First-principles data

a-In-Ga-O (In:Ga = 2:1) containing an H_i defect, 180-atom model no. 3, EF = E_CBM, chemical potential from ½H2 by HSE06 (relaxed in HSE06) (remark: a learned potential made the glass; the activation energy is too high, to judge by measurements) -> sum of the lowest formation energy and the long-range migration barrier, charge +1 -0.03 eV
a-In-Si-O (In:Si = 5:1) containing an H_i defect, 155-atom model no. 6, EF = E_CBM, chemical potential from ½H2 by hybrid DFT (HSE06) (remark: a learned potential made the glass; the activation energy is too high, to judge by measurements on In-Ga-Zn oxides) -> sum of the lowest formation energy and the long-range migration barrier, charge +1 0.15 eV
interstitial H in amorphous In-Ga-Zn oxide (In:Ga:Zn = 2:1:1), 171-atom sample no. 4, Fermi level at the conduction band minimum, against ½H2 by HISS (remark: a learned potential made the glass; the activation energy is too high, to judge by measurements) -> sum of the lowest formation energy and the long-range migration barrier, charge +1 0.43 eV
interstitial hydrogen in amorphous SnO2, 156-atom model no. 1, EF = E_CBM, chemical potential from ½H2 by hybrid DFT (HSE06) (remark: a learned potential made the glass; the activation energy is too high, to judge by measurements on In-Ga-Zn oxides) -> sum of the lowest formation energy and the long-range migration barrier, charge +1 -0.46 eV